DFT results

rSCAN predicts that HfN₇Ti₂Zr₄ [#8] has an average DOS within approximately ±0.4 eV of the Fermi level of 0.358 states/eV per atom.